Simulation summary

With PET-OMAD-S (machine-learned potential), we obtain for fluorite magnesium fluoride a lowest Γ-point phonon frequency excluding acoustic modes (imaginary reported as negative) of 255.6 cm^-1.
With DFT-PBEsol, we obtain for hexagonal intermetallic AgCu$_{2}$Al (P$\bar{6}$m2, no. 187) a lowest Γ-point phonon frequency excluding acoustic modes (imaginary reported as negative) of 76.61 cm^-1.
Calculations on monoclinic hafnium platinum sulfide HfPtS$_{4}$ (P2/m, no. 10) ((100) plane strained biaxially by -1%) with PBE+D3(BJ) yield a lowest Γ-point phonon frequency excluding acoustic modes (imaginary reported as negative) of -83.08 cm^-1.
Calculations on dhcp aluminum ((0001) plane strained biaxially by +1%) with DFT-PBEsol yield a lowest Γ-point phonon frequency excluding acoustic modes (imaginary reported as negative) of 85.23 cm^-1.
Calculations on Hg3SSeTe (P3m1) (on the lattice of Cd3SSeTe) with PET-MAD-S 1.6 (machine-learned potential) yield a lowest Γ-point phonon frequency excluding acoustic modes (imaginary reported as negative) of 15.90 cm^-1.
With SevenNet-0 (machine-learned potential), we obtain for orthorhombic Na$_{2}$YTe$_{2}$F (Cmmm, no. 65) a lowest Γ-point phonon frequency excluding acoustic modes (imaginary reported as negative) of -109.3 cm^-1.
Calculations on TaVO5 (Pmn21) (+1.6% biaxial strain in the (010) plane, other dimensions held) with DFT-PBE yield a lowest Γ-point phonon frequency excluding acoustic modes (imaginary reported as negative) of -28.87 cm^-1.
With DFT (LDA), we obtain for AlCu (R-3m) a lowest Γ-point phonon frequency excluding acoustic modes (imaginary reported as negative) of 185.8 cm^-1.
With GFN1-xTB (tight binding), we obtain for trigonal TaSi$_{4}$C$_{5}$ (P3m1, no. 156) a lowest Γ-point phonon frequency excluding acoustic modes (imaginary reported as negative) of 70.27 cm^-1.
With MACE-MPA-0 (machine-learned potential), we obtain for trigonal TiRu$_{6}$Ge$_{3}$Si$_{3}$ (P3m1, no. 156) a lowest Γ-point phonon frequency excluding acoustic modes (imaginary reported as negative) of -129.2 cm^-1.
Calculations on orthorhombic CsCdI$_{2}$Br (Pmmm, no. 47) (uniaxial [010] strain of +2.4%) with PET-MAD-S 1.6 (machine-learned potential) yield a lowest Γ-point phonon frequency excluding acoustic modes (imaginary reported as negative) of 29.49 cm^-1.
With vdW-DF-cx, we obtain for BiSbO4 (Cmmm) a lowest Γ-point phonon frequency excluding acoustic modes (imaginary reported as negative) of -47.09 cm^-1.
Calculations on rhombohedral HgMgSeTe (R3m, no. 160) (+4.5% [11$\bar{2}$0]/[0001] shear strain) with CHGNet 0.3.0+D3(BJ) (machine-learned potential) (remark: doubtful: it relaxed to a cell whose proportions differ from the given one's by over 8%) yield a lowest Γ-point phonon frequency excluding acoustic modes (imaginary reported as negative) of 10.87 cm^-1.
Calculations on SnSi4C5 (P3m1) with DFT-PBE yield a lowest Γ-point phonon frequency excluding acoustic modes (imaginary reported as negative) of 102.3 cm^-1.
Calculations on monoclinic titanium chromium nitride Ti$_{3}$Cr$_{2}$N$_{5}$ (C2/m, no. 12) with MACE-MPA-0 (machine-learned potential) yield a lowest Γ-point phonon frequency excluding acoustic modes (imaginary reported as negative) of 125.7 cm^-1.
Calculations on rhombohedral HfTaCSi (R3m, no. 160) with SevenNet-0 (machine-learned potential) yield a lowest Γ-point phonon frequency excluding acoustic modes (imaginary reported as negative) of 116.6 cm^-1.
Calculations on tetragonal lanthanum ruthenium vanadium oxide La$_{2}$RuVO$_{6}$ (P4/mmm, no. 123) with MACE-MPA-0 (machine-learned potential) yield a lowest Γ-point phonon frequency excluding acoustic modes (imaginary reported as negative) of -101.4 cm^-1.
With DFT-PBE, we obtain for AuGaSe2 (R3m) a lowest Γ-point phonon frequency excluding acoustic modes (imaginary reported as negative) of 34.09 cm^-1.
Calculations on cubic intermetallic MgAgZn$_{2}$ (Fm$\bar{3}$m, no. 225) with PET-MAD-S 1.6 (machine-learned potential) yield a lowest Γ-point phonon frequency excluding acoustic modes (imaginary reported as negative) of 117.0 cm^-1.
Calculations on La2FeP2Se (P-6m2) with MACE-MPA-0 (machine-learned potential) yield a lowest Γ-point phonon frequency excluding acoustic modes (imaginary reported as negative) of 28.74 cm^-1.
With MACE-MPA-0 (machine-learned potential), we obtain for trigonal Zr$_{2}$SiN$_{3}$ (P$\bar{3}$m1, no. 164) a lowest Γ-point phonon frequency excluding acoustic modes (imaginary reported as negative) of 125.0 cm^-1.
With DFT-r2SCAN, we obtain for tetragonal ordered Sn$_{0.125}$Si$_{0.375}$Ge$_{0.5}$ (P$\bar{4}$m2, no. 115) (uniaxial [001] strain of -1.6%) a lowest Γ-point phonon frequency excluding acoustic modes (imaginary reported as negative) of 61.95 cm^-1.
With DFT-PBEsol, we obtain for cubic perovskite lanthanum gallate (P = 4 GPa) a lowest Γ-point phonon frequency excluding acoustic modes (imaginary reported as negative) of 89.21 cm^-1.
Calculations on trigonal yttrium scandium aluminum nitride YScAlN$_{3}$ (P3m1, no. 156) ((0001) plane strained biaxially by +1%) with DFT-PBEsol yield a lowest Γ-point phonon frequency excluding acoustic modes (imaginary reported as negative) of 144.9 cm^-1.